DFT results

monoclinic Mg₂Cd₃ZnTe₆ [P2] / GGA-PBE / lattice constant a 6.542 Å / lattice constant b 6.519 Å / lattice constant c 10.24 Å
Bi₂ScSbSe₂Te₄, neutral tellurium vacancy (next to 3 Bi, 2 Sb and 1 Sc) in a sheet, 20-atom cell, from the pure elements / GGA-PBE / formation energy 1.90 eV
Cs2Se3 [Cmc21], (100) surface, 16.2 Å film / r²SCAN+rVV10 / calculated band gap 1.08 eV
HfRu, slab cut parallel to the (110) plane, about 11 Å thick, with Li for the outermost Hf / PBEsol+SOC / density of states within about 0.2 eV of the Fermi level 0.788 states/eV per atom